Computed values

According to DFT-r2SCAN, the point defect Zn(Ga) in HgGa₂Po₄ in I4̄2m (1/10 substitution) has a cell length a of 6.139 Å, a unit cell dimension c of 13.03 Å, an average distance from the dopant site to its 4 nearest neighbors of 2.756 Å and a relative variation of the volume per atom of -0.509 %.